Co3Ru (P-6m2) / r2SCAN / ħω_p 5.28 eV / Fermi velocity v_F (rms) 4.48 ×10⁵ m/s / ρ_0 × λ 8.26 ×10⁻¹⁶ Ω m² / ħω_p,min 2.26 eV / plasma frequency along the direction where it is highest 6.26 eV / resistivity–mean free path product along the best axis 5.97 ×10⁻¹⁶ Ω m²
Ag2BiGeTe4 (I-42m) / r²SCAN+rVV10 / R(450 nm) 37 % / R(550 nm) 32 % / R(633 nm) 34 % / R(650 nm) 35 %
NaMnFeS3 (P21/m) / r2SCAN / mean atoms-in-molecules (AIM) basin volume for Na 9.7 Å3 / mean atoms-in-molecules (AIM) basin volume for Mn 11.2 Å3 / mean atoms-in-molecules (AIM) basin volume for Fe 11.5 Å3 / mean atoms-in-molecules (AIM) basin volume for S 29.6 Å3
Ba9Ta2(N3)N9 (P-1) / r2SCAN / V/N 21.1 Å3/atom
GeAsTe3 (P21/m) / r²SCAN+rVV10 / real part of the dielectric function at 633 nm 14 / ε″(633 nm) 30
Sc3CSeF (P21/m) / r2SCAN / N(E_F) 0.48 per eV per atom
C14H12N2O5 (P-1) / r2SCAN / r2SCAN band gap without spin-orbit coupling 2.44 eV
YCu2Au4Al (R-3m) / r2SCAN / modulus of elasticity in shear 25.7 GPa / elastic modulus (E) 71.6 GPa / lateral contraction ratio ν 0.39 / D_calc 12.3 g/cc / bulk modulus B 107 GPa / universal anisotropic index 3.7
CaAg4Al4 (I4/m) / r2SCAN / L* 84 / a* -1 / CIELAB b* 3 / CIELAB chroma C* 3
C2H8N2O3 (Pna21) / r²SCAN+rVV10 shifted to the HSE06 gap / index of refraction along a at a wavelength of 589 nm 1.61 / n_b(589 nm) 1.53 / refractive index n in the crystallographic c direction at λ = 589 nm 1.52
CsTlIrF6 (P312) / r2SCAN / magnetic moment 0.00 μ_B/atom
Sr8As3PBr4 (R-3m) / r²SCAN + SOC / valence-band spin splitting 0.00 meV / valence-band spin-splitting coefficient α 0.00 eV Å / CB spin splitting 0.00 meV / spin-splitting parameter α of the conduction band 0.00 eV Å